formula & symmetry & case & functional & remark & result \\
\hline
nonpolar orthorhombic Pbcn polymorph of HfO2 at an Sn cation fraction of 18.8% & - & unstressed, disorder represented by a single Hf26Sn6O64 quasirandom cell & r²SCAN+rVV10 & not checked against measurements & energy relative to the polar o-phase (Pca2_1) -5.2 meV per formula unit \\
H interstitial near the GeO2–Ge(001) interface & - & site in a-GeO2 at 3.7 Å from interface no. 1, coordinated by 1 O in the +1 state and by 1 O in the -1 state & HSE06 & one site in one model; the H stays a proton, with its electrons on the stack's own atoms; this method missed its lab check & isotropic Ge-73 hyperfine coupling constant of the atom with the largest spin density, charge state 0 -910.9 MHz \\
bare (0001)-oriented ruthenium surface & - & adsorbed product of the step WF5* → WF4* + F* (earlier: WF6 dissociates at its bond to F), coverage 0.99 × 10¹⁴ cm⁻² & r²SCAN on r²SCAN+rVV10 geometries & the product may have lower forms & work function after adsorption 5.45 eV \\
monoclinic (P21/c) HfO2 with Si on 12.5% of the cation sites, with the dopants filling adjacent cation planes in turn, normal to the polar phase's a axis & - & stress-free, Hf28Si4O64 cell & r²SCAN+rVV10 & - & crystallographic density 9.457 g/cm3; effective frequency of the polar phonons 346 1/cm \\
SrTiO3–SrSnO3 perovskite superlattice with (111) orientation & - & 2 and 2 cation planes in turn, stress-free, space group Pc, pseudocubic axes a ≤ b ≤ c, single domain at 0 K and fixed strain & r²SCAN+rVV10 with PBEsol's Born charges and ε∞ & this method missed its lab check; omits the quantum motion that keeps real SrTiO3 non-polar & minimum principal static relative permittivity 31.9; intermediate principal static relative permittivity 59.4; maximum principal static relative permittivity 72.5 \\
ordered Hf0.5Zr0.5O2 & Pc & Cu substitutional on Hf, polar orthorhombic phase, Hf and Zr in alternate (001) planes, charge +2, spin 3/2, about C1 symmetry, nucleus: O with 2 Hf at 2.08 to 2.16 Å, 1 Zr at 2.24 Å and 1 O at 2.31 Å, 5.03 Å from the atom with the most spin & HSE06 & a lower, rearranged state exists & local p-channel spin population (PAW-sphere projection) 0.232 electrons \\
a free-standing (110) film of 8 cation layers cut from monoclinic (P21/c) ZrO2 & - & with 1 × (O added as a peroxide) on each face per 39 Å² cell & r²SCAN+rVV10 & not checked against measurements & layer-averaged bond length for cation layer 1 (layer 1 outermost, both faces averaged) 2.101 angstrom; layer-averaged bond length for cation layer 2 (layer 1 outermost, both faces averaged) 2.157 angstrom; layer-averaged bond length for cation layer 3 (layer 1 outermost, both faces averaged) 2.135 angstrom; layer-averaged bond length for cation layer 4 (layer 1 outermost, both faces averaged) 2.138 angstrom \\
BCl3 adsorbate on OH/NH-terminated β-Si3N4(0001) (6.0 OH nm⁻², 6.0 NH nm⁻²) & - & molecularly adsorbed at 0.67 per nm² & r²SCAN+rVV10 & the surface is metastable, as it has a lower form; a bond of the surface opens & distortion energy of the surface on adsorption 1.66 eV; ΔE_def of the adsorbate 1.83 eV; adsorbate-slab interaction energy, excluding deformation energies -4.62 eV; nonlocal dispersion contribution to the adsorption energy -0.34 eV; change in zero-point energy upon adsorption 0.03 eV; highest-frequency harmonic mode of the adsorbate 1098 1/cm \\
gas-phase reaction GaMe2(SH) → GaMe2 + SH & - & - & PBE0-D3(BJ) & - & initial-state Ga-S bond length for the ligand that is lost 2.211 angstrom; total Wiberg-Mayer bond index to the leaving ligand 1.09; relaxed bond force constant k_relaxed for the bond that dissociates 195 N/m; net charge on the dissociating ligand in the undissociated reactant from Bader analysis -0.51 e; De to unrelaxed fragments 384 kJ/mol \\
clean RuO2 (110) facet & - & aniline adsorbed, lateral cell area: 1.18 nm² & transition-state theory on r²SCAN+rVV10 & r2SCAN+rVV10's magnetism here may be an artefact & Arrhenius activation energy for molecular desorption (250 °C) 2.37 eV; log10 of the frequency factor for molecular desorption in s⁻¹ at 250 °C 18.6; 150 °C rate constant for desorption as the intact molecule, as log10(k/s⁻¹) -9.6; 250 °C rate constant for desorption as the intact molecule, as log10(k/s⁻¹) -4.2; 350 °C rate constant for desorption as the intact molecule, as log10(k/s⁻¹) -0.6; 450 °C rate constant for desorption as the intact molecule, as log10(k/s⁻¹) 2.1 \\
gas-phase reaction SiMeCl3 + HF → SiMeFCl2 + HCl & - & - & CCSD(T)//PBE0-D3(BJ) & - & enthalpy of reaction at 298 K -51.7 kJ/mol \\
low-density amorphous InGaZnO4 (5.53 g/cm³) & - & Ga atom (neighbours O at 1.84, 1.87 and 1.87 Å; nearest metal Zn at 2.56 Å; 2.09 Å from the defect) with the most spin in its sphere at an O vacancy (charge +1; the missing O was bonded to 2 Ga and 2 Zn; nearest metals Zn at 1.8 Å, Ga at 2.1 Å, Ga at 2.4 Å, Zn at 2.6 Å and Ga at 3.1 Å) & LAK on r²SCAN geometries & not checked against measurements; a learned potential made the glass; the isotropic part lacks core polarization; this form is never the stable one in HSE06 & isotropic hyperfine parameter for ⁶⁹Ga 1423 MHz; smallest-magnitude principal value of the ⁶⁹Ga hyperfine tensor 1350 MHz; gallium-69 principal hyperfine parameter A of intermediate magnitude 1351 MHz; principal value of A(⁶⁹Ga) with the largest magnitude 1569 MHz \\
dissociation of gas-phase MoOBr⁺ into MoBr⁺ and O & - & - & ωB97M-V//ωB97X-D3(BJ) & not checked against measurements; unsure, as CCSD(T) disagrees & 0 K dissociation energy 5.78 eV \\
alpha-quartz SiO2 & P3221 & Mg on Si's site next to N on O's site, charge 0, spin 1/2, about C1 symmetry, nucleus: O with 2 Si at 1.62 to 1.64 Å, 2.71 Å from the atom with the most spin & PBEsol on HSE06 geometries & - & isotropic hyperfine interaction with the oxygen-17 nucleus -4.47 MHz; axial component of the ¹⁷O hyperfine tensor, (A∥ − A_iso)/2 -1.45 MHz; oxygen-17 quadrupole coupling constant (QCC) -5.59 MHz; N↑ − N↓ in the atom's Voronoi cell 0.008 electrons \\
the gas-phase oxidative addition PtCl2(CO) + Si2H6 → Pt(SiH3)2Cl2(CO) & - & - & transition-state theory with Eckart tunneling on CCSD(T)//ωB97X-D3(BJ) & the same calculation in ωB97M-V missed its lab check on rates; in ωB97M-V at 300 °C it's limited by collisions, so only an upper bound; overstated, as the saddle lies below the reactants; may be far slower at low pressure; its basis overbinds saddles with such heavy atoms, so the barrier is probably too low & log10 of the bimolecular rate constant in cm³/(molecule·s) at 100 °C (high-pressure limit) -9.5; log10 of the bimolecular rate constant in cm³/(molecule·s) at 200 °C (high-pressure limit) -9.5; log10 of the bimolecular rate constant in cm³/(molecule·s) at 300 °C (high-pressure limit) -9.4; log10 of the bimolecular rate constant in cm³/(molecule·s) at 400 °C (high-pressure limit) -9.6 \\
bare (110)-oriented molybdenum surface & - & C atom (bonded to 2 H, C and Ru, and to Mo of the surface) of intact adsorbed RuCpEt(CO)2, coverage 0.89 × 10¹⁴ cm⁻² & RPBE ΔSCF on r²SCAN+rVV10 geometries & its lab check passed, but had no case like this & BE(C 1s) relative to the Fermi edge with single-line experimental calibration 284.07 eV \\